Simulation summary

crystal; space group; functional; ΔH_f [eV per atom]
Ba2Zn4AlGaPb2; Amm2; PET-MAD-S 1.6 (machine-learned potential); -0.4